Calculated properties

a mean-field microkinetic model on rev-vdW-DF2 (worse than guessing on published processes) run on Cp2Ru + HCHO thermal ALD of Ru on an Ru(0001) substrate, doses: 10 Pa for 2 s then 100 Pa for 10 s, with 5 s purges (remark: this model missed its lab check; the model has no sink for the precursor's carbon, so any that stays limits growth; no growth of Ru, with solid C favoured; that may be false, as this functional puts deposition too far uphill) finished: net Ru growth per cycle (200 °C) = 0.00 atoms/nm², net Ru growth per cycle (300 °C) = 0.00 atoms/nm², net Ru growth per cycle (400 °C) = 0.00 atoms/nm²
HSE06 run on V_O–S complex near the a-Al2O3/a-InGaZnO4 interface, 0.6 Å into the amorphous Al2O3 from interface 1 (remark: one site in one model; a lower structure may be missing; includes a wider rearrangement of the stack; its depth differs with its charge; not checked against measurements) finished: passivation reaction energy (negative if exothermic) exchanging atoms with orthorhombic S8 (Fermi level at mid-gap of amorphous InGaZnO4) = 1.09 eV, passivation reaction energy (negative if exothermic) from H2S, releasing H2 (Fermi level at mid-gap of amorphous InGaZnO4) = 1.51 eV